rock-salt HfN [Fm-3m], (110) surface, 9.5 Å film by WC -> DOS within ~0.2 eV of E_F 0.416 states/eV per atom
bcc elemental iron(111) surface, 9.8 Å film by LDA (remark: doubtful: it includes the strain energy of another functional's geometry) -> surface energy per unit area 3.67 J/m^2 [measured: Fe (α (bcc), Im-3m): mean surface energy = 2.2 J/m²]
GeBiSb3Se7 [P3m1, trigonal], Se_Sb⁰ defect (site 3 of 3), 36-atom cell by optB88-vdW (remark: doubtful: the moment doesn't fit the electron count, so bands are partly filled on this k-mesh) -> total spin magnetic moment of the cell 0.536 μ_B, maximum atom-resolved spin moment 0.036 μ_B
NiAuSn2 [P-3m1, trigonal] by rSCAN -> calculated energy band gap 0.00 eV
Ga3As2Sb [I-4m2, tetragonal] by HSE06 (remark: doubtful: the result may owe much to the strain of another method's geometry) -> calculated minimum direct band gap 0.593 eV
In2Al2P3As [Pm] by r2SCAN -> lattice parameter along the a axis 7.013 Å, lattice parameter b 4.049 Å, c lattice constant 7.042 Å
PtHgPb4 [I422], (100) surface, 15.1 Å film by r2SCAN -> DOS within ~0.2 eV of E_F 0.508 states/eV per atom
MgZrInC [P-6m2], neutral Mg-on-In antisite (next to 6 In and 6 Zr), 32-atom cell by PBEsol -> DOS within ~0.4 eV of E_F 0.351 states/eV per atom